Computed values

Compound; Symmetry; Case; Functional; Remark; net spin moment [μ_B/atom]
Ca2RuRhO6; C2/m; (110) surface, 11.9 Å film; r2SCAN; doubtful; 0.00
iron arsenide (Fe5As); #65; (010) surface, film 5.9 angstroms in thickness; PBEsol; -; 1.82
Mn-Fe compound MnFe8; #139; (110) surface, film 17.7 angstroms in thickness; PBEsol; -; 2.00
lacunar spinel V4GaSe8; F-43m; (001) surface, 10.0 Å film; HSE06; -; 0.54
Zr2VN2; C2/m; (001) surface, 11.0 Å film; MS-PBEl; -; 0.28
ErTiGe; P4/nmm; (100) surface, 4.0 Å film; LDA; -; 1.12
ordered CsFeI0.5Br2.5; #8; -; r2SCAN; -; 0.80
Pt-Ni-Cu compound Pt4NiCu5; -; (100)-oriented film, around 13 Å in thickness, indices relative to the ordered structure's axes, outermost Cu exchanged for Ag; r2SCAN; -; 0.16
U-Co-Sn compound U2Co2Sn; #127; -; PBEsol; -; 0.25
Ti5V3C2N2; #8; (010) surface, film 6.8 angstroms in thickness; LDA; -; 0.12
Hf-Co-Al compound Hf2Co3Al; #194; (10-10) surface, film 8.7 angstroms in thickness; PBEsol; -; 0.09
monoclinic manganese metagermanate; -; (001) surface, film 5.2 angstroms in thickness; r2SCAN; not the ground state; 1.00
MgMn2Rh3; P4/mmm; (101) surface, 11.4 Å film; r2SCAN; -; 1.48
Mn-Zn-Ga compound Mn5ZnGa4; #123; (110) surface, film 7.6 angstroms in thickness; HSE06; -; 2.00
Fe2ZnAl; I-4m2; (100) surface, 3.6 Å film; vdW-DF2; -; 1.06
Ti-Co-Pt compound Ti4Co3Pt; #12; -; r2SCAN; doubtful; 0.55